DFT results

[DFT-PBEsol] tetragonal MgBeSi2P4 (I-4) (remark: doubtful: the cell and its end members may not have kept one structure): energy of mixing from MgSiP2 and BeSiP2 in the I-42d structure = 52.20 meV/atom